compound	case	method	largest Cl–Y–O bond angle [degrees]
gaseous YCl3(OMe2)⁻	doublet, anion of: trichloro(dimethyl ether)yttrium	ωB97X-D3(BJ)	172